Computed values

## orthorhombic Ba₂SrO₃(102) surface (space group Fddd), top layer BaSrO₂, then Ba₂O₂, from the bulk band edges
HSE results
conduction band minimum below the vacuum level: 0.2 eV

## orthorhombic VS (vanadium(II) sulfide) (space group Cmcm), (021) face, top layer a half-occupied layer of S, then a half-occupied layer of V, a half-occupied layer of S and V, from the bulk band edges
r²SCAN results
conduction band minimum below the vacuum level: 3.7 eV

## hexagonal Fe₂BP₃O₁₂(101̄2) surface (space group P6₃/m), top layer O, then a half-occupied layer of O, a half-occupied layer of O, a half-occupied layer of O, P, P, Fe and 2 O, from the bulk band edges
HSE results
conduction band minimum below the vacuum level: 6.6 eV

## tetragonal BaSrAg₂Se₂F₂(100) surface (space group P4mm), top layer SrAgSeF, then BaAgSeF, from the bulk band edges
HSE results
conduction band minimum below the vacuum level: 2.8 eV

## orthorhombic BaCuO₂ (barium cuprate) (space group Cmcm), (111) face, top layer a half-occupied layer of Cu, then O, from the bulk band edges
HSE results
conduction band minimum below the vacuum level: 2.7 eV

## orthorhombic Ca₂SbF(110) surface (space group Cmce), top layer F, then Ca, from the bulk band edges
r2SCAN+rVV10 results
conduction band minimum below the vacuum level: 2.0 eV

## orthorhombic CaSc₂O₄ (calcium scandium oxide) (space group Pnma), (001) face, top layer O, then O and Ca, from the bulk band edges
r²SCAN results
conduction band minimum below the vacuum level: 2.1 eV

## orthorhombic CuGaSeS(101) surface (space group I2₁2₁2₁), top layer Se, then Ga, from the bulk band edges
r²SCAN results
conduction band minimum below the vacuum level: 4.3 eV

## half-Heusler LiAlSi(311) surface, top layer a half-occupied layer of Si, then Li, from the bulk band edges
HSE results
conduction band minimum below the vacuum level: 3.5 eV

## tetragonal Ba₂FeO₃F(102) surface (space group P4/nmm), top layer a half-occupied layer of O, then Fe, a half-occupied layer of Ba, O, a half-occupied layer of O and F, from the bulk band edges
r2SCAN+U results
conduction band minimum below the vacuum level: 1.1 eV

## orthorhombic PbBeF₄ (lead tetrafluoroberyllate) (space group Pnma), (100) face, top layer Pb, then F, from the bulk band edges
HSE results
conduction band minimum below the vacuum level: 0.3 eV

## NdSF (space group P4/nmm), (100) surface, ending in NdSF over NdSF, from the bulk band edges
r²SCAN results
remark: 4f levels left out
conduction band minimum below the vacuum level: 4.1 eV

## 6H-carborundum(112̄0) surface (space group P6₃mc), top layer SiC, then SiC, from the bulk band edges
r²SCAN results
conduction band minimum below the vacuum level: 3.7 eV
observed: SiC (6H, P63mc): electron affinity 3.3 eV

## ZnInGaTe3S (space group P1), (001) surface, ending in half a plane of Ga over 2 Te, from the bulk band edges
HSE results
conduction band minimum below the vacuum level: 3.5 eV

## monoclinic SrVHTeO₆(100) surface (space group P2₁/c), top layer SrHO, then O, from the bulk band edges
HSE results
conduction band minimum below the vacuum level: 2.4 eV

## ilmenite LN(101̄4) surface, top layer O, then 2 O, from the bulk band edges
HSE results
conduction band minimum below the vacuum level: 3.1 eV
observed: LiNbO3 (R3c): electron affinity 1.5 eV